[optB86b-vdW] WAs2Te2 [P3m1]: density ρ = 7.62 g/cm3, decomposition energy (negative if stable) = 40 meV/atom
[DFT-r2SCAN] Fe3Co2Ge3 [P63/mcm]: density ρ = 8.49 g/cm3, decomposition energy (negative if stable) = 183 meV/atom, E_coh = 4.32 eV per atom, DOS at E_F = 0.58 per eV per atom
[DFT-r2SCAN] Ba4As2Se [I-42d]: density ρ = 5.20 g/cm3, decomposition energy (negative if stable) = -32 meV/atom, E_coh = 4.02 eV per atom
[DFT-r2SCAN] Mn9Cu2Al5 [R-3m]: density ρ = 5.68 g/cm3, decomposition energy (negative if stable) = 58 meV/atom, E_coh = 3.61 eV per atom, DOS at E_F = 0.66 per eV per atom
[r²SCAN+U] Ni5O2(OH)4F2 [P2/m]: density ρ = 4.90 g/cm3, decomposition energy (negative if stable) = 17 meV/atom
[r²SCAN+U] Sr7CuTa4V4O24 [P1]: density ρ = 6.68 g/cm3, decomposition energy (negative if stable) = 54 meV/atom
[DFT-r2SCAN] W8Fe2Al [I4/mmm]: density ρ = 16.12 g/cm3, decomposition energy (negative if stable) = 71 meV/atom, E_coh = 6.96 eV per atom, DOS at E_F = 0.28 per eV per atom
[r²SCAN+rVV10] Cs5B2C4 [C2221]: density ρ = 2.41 g/cm3, decomposition energy (negative if stable) = 137 meV/atom, E_coh = 4.27 eV per atom, DOS at E_F = 0.50 per eV per atom
[r²SCAN+rVV10] Hf2Ge2TeSe [P4mm]: density ρ = 9.53 g/cm3, decomposition energy (negative if stable) = 20 meV/atom, E_coh = 5.36 eV per atom, DOS at E_F = 0.09 per eV per atom
[DFT-r2SCAN] KBa3Sn2TaO10 [P4/mmm]: density ρ = 6.79 g/cm3, decomposition energy (negative if stable) = 12 meV/atom, E_coh = 5.60 eV per atom
[DFT-r2SCAN] Co5Ga3 [Cmmm]: density ρ = 9.03 g/cm3, decomposition energy (negative if stable) = 4 meV/atom, E_coh = 4.16 eV per atom, DOS at E_F = 0.27 per eV per atom
[r²SCAN+rVV10] Ti3Cu2ZnGa6 [Cmmm]: density ρ = 7.30 g/cm3, decomposition energy (negative if stable) = -9 meV/atom, E_coh = 4.00 eV per atom, DOS at E_F = 0.33 per eV per atom
[DFT-r2SCAN] V4Zn2C3 [P-3m1]: density ρ = 6.27 g/cm3, decomposition energy (negative if stable) = 55 meV/atom, E_coh = 5.38 eV per atom, DOS at E_F = 0.44 per eV per atom
[DFT-r2SCAN] Mg2HgZnS4 [I-42m]: density ρ = 4.08 g/cm3, decomposition energy (negative if stable) = 28 meV/atom, E_coh = 3.25 eV per atom
[DFT-r2SCAN] Ag2MgGeS4 [I-42m]: density ρ = 4.09 g/cm3, decomposition energy (negative if stable) = 23 meV/atom, E_coh = 3.53 eV per atom
[DFT-r2SCAN] quartz-type GeO2: density ρ = 4.25 g/cm3, decomposition energy (negative if stable) = 58 meV/atom, E_coh = 4.95 eV per atom; vs lab value: density 4.28 g/cm³ (hexagonal quartz-like), cohesive energy 4.9094 eV per atom (hexagonal, 0 K)
[DFT-r2SCAN] Pd7Se6 [P4/mmm]: density ρ = 8.20 g/cm3, decomposition energy (negative if stable) = 28 meV/atom, E_coh = 3.72 eV per atom, DOS at E_F = 0.53 per eV per atom
[DFT-r2SCAN] Bi2O5 [C2/c]: density ρ = 8.77 g/cm3, decomposition energy (negative if stable) = 213 meV/atom, E_coh = 3.42 eV per atom
[DFT-r2SCAN] Ir5Si11 [Im-3m]: density ρ = 8.60 g/cm3, E_coh = 5.93 eV per atom, DOS at E_F = 0.24 per eV per atom
[DFT-PBEsol] Ti4SiB7 [Pmmm]: density ρ = 4.53 g/cm3, decomposition energy (negative if stable) = 31 meV/atom, DOS at E_F = 0.16 per eV per atom
[DFT-r2SCAN] Ti6Ge5 [Ibam]: density ρ = 6.19 g/cm3, decomposition energy (negative if stable) = 15 meV/atom, E_coh = 5.02 eV per atom, DOS at E_F = 0.84 per eV per atom
[r²SCAN+rVV10] Na2Pd5AlI2Cl2 [I4/mmm]: density ρ = 5.84 g/cm3, E_coh = 3.64 eV per atom, DOS at E_F = 0.801 per eV per atom
[DFT-r2SCAN] EuAg8Hg15Ga8S32 [P-4]: density ρ = 6.07 g/cm3, decomposition energy (negative if stable) = 31 meV/atom, E_coh = 2.81 eV per atom
[DFT-r2SCAN] FeOs [P4/mmm], spin polarisation off: density ρ = 16.86 g/cm3, E_coh = 5.94 eV per atom, DOS at E_F = 1.177 per eV per atom